DFT (PBEsol) gives PdPt4Zr [Cmcm, no. 63] (remark: without LO-TO splitting) a maximum zone-center phonon frequency (no LO-TO splitting) of 210 cm-1.